First-principles data

compound & space group & theory & result \\
\hline
RbLiAc2O4 & Cmcm & r2SCAN shifted to the HSE06 gap & lowest photon energy with direct absorption coefficient α_dir ≥ 1 μm⁻¹ 4.92 eV; calculated absorption onset relative to the band gap 0.59 eV; lowest photon energy with direct absorption coefficient α_dir ≥ 10 μm⁻¹ 5.71 eV; α_dir(589 nm) 0.00 per μm; ideal solar cell efficiency for a 0.5 μm thick absorber with direct absorption only 0.0 % \\
SrAu2Te2 & I4_1/amd & r2SCAN+rVV10 & enthalpy of formation -0.72 eV atom⁻¹ \\
PdPtAgSb & F-43m & r2SCAN & unscreened Drude plasma energy 6.07 eV; lowest plasmon frequency 11.81 eV; total solar absorptance of an opaque surface 37 %; visible light transmittance of a 10 nm film 31 %; mean imaginary part of the interband dielectric function from 800 to 2500 nm 35 \\
Ba2In3Bi2 & C2/m & r2SCAN+rVV10 & In–In nearest-neighbor distance 2.83 Å; nearest-neighbour In–Bi distance 3.00 Å; nearest-neighbour Ba–Bi distance 3.66 Å \\
Ba3SrCa2Mo2O12 & P-4m2 & r2SCAN & Vzz at the Sr nucleus -0.33 ×10²¹ V/m²; asymmetry parameter of the electric field gradient at Sr 0.00; magnitude of CQ(Sr) 2.41 MHz; highest-frequency Sr NQR line 0.402 MHz; Vzz at the Ca nucleus 0.19 ×10²¹ V/m²; asymmetry parameter of the electric field gradient at Ca 0.71 \\
K2MnP2O7 & P2_1/c & r2SCAN+U & elastic stiffness C46 0.7 GPa \\
K2PdCl2F4 & I4/mmm & r2SCAN & valence-band separation Ev1 − Ev2 0.00 eV \\
Ca2Au3Zn & Pmm2 & r2SCAN & ε2 at 3 eV excluding the intraband (Drude) term 6.9; ε2 at 5 eV excluding the intraband (Drude) term 4.8 \\